orthorhombic UO$_{3}$ (uranium trioxide) (space group P2$_{1}$2$_{1}$2$_{1}$), (100) surface, thickness t = 10.4 Å by DFT-HSE06 => surface formation energy 0.56 J m⁻²
orthorhombic TiTaMo$_{4}$ (space group Cmmm), (100) surface, thickness t = 4.4 Å by DFT-r2SCAN => average nearest-neighbour interatomic distance 2.562 Å, slab thickness d between the centres of the outermost atoms 2.148 Å, minimum nearest-neighbour distance 2.507 Å
hexagonal Cd$_{2}$HgS$_{3}$ (space group P6$_{3}$mc) by PBEsol0 => computed widest DOS gap near the Fermi level E$_{F}$ 1.960 eV, computed energy gap between occupied and unoccupied states 1.960 eV
Fe$_{3}$Ga, slab model of the (10$\bar{1}$0) surface, roughly 13 Å in thickness, outermost Fe sites occupied by Ni by DFT-HSE06 (remark: doubtful) => WF 4.66 eV